DFT results

| compound | system | method | remark | work function shift relative to the uncoated surface [eV] |
|---|---|---|---|---|
| Cu(100) (clean surface) | ordered monolayer of the phosphonic acid C18H39O3P (R-PO(OH)2 → RPO3* + H2, R = octadecyl), 4.51 molecules per nm², 2 per cell | BEEF-vdW on rev-vdW-DF2 geometries | this kind of calculation missed its lab check; such changes were mostly too negative | 0.21 |